Simulation summary

formula  symmetry  functional  mean atomic volume [A^3/atom]
Zr6HgCd  P4/mmm  r2SCAN+rVV10  22.2
BaY2Se4  P2/m  HSEsol  31.4
Fe$_{3}$Al  P6$_{3}$/mmc  DFT-PBE  12.1
CsRhF$_{4}$  P4/mbm  r2SCAN+rVV10  16.1